Calculated properties

Al6W5Ru in Immm / PBEsol+DMFT / maximum long-time d-shell magnetic moment in the paramagnetic phase 0.086 μB / max. d-shell μ_inst 1.398 μB / mass enhancement m*/m 1.028
K5PdAgO2 in P4/mmm / r²SCAN (remark: doubtful: the gap is so narrow that the bands may be inverted) / hole effective mass (harmonic mean over directions) 2.726 mₑ
hexagonal AgCo₇ in P-6m2, #187 / r2SCAN+rVV10 / theoretical VBM–CBM gap 0.00 eV
cubic PdIn₂ in Fm-3m, #225 / r²SCAN / theoretical VBM–CBM gap 0.00 eV